{"formula": "TiPt2S3Se3", "sg": "P3m1, trigonal", "case": "(0001)-plane biaxial strain: -1.5%", "xc": "r2SCAN+D3(BJ)", "strain perpendicular to the (0001) plane [%]": 2.043}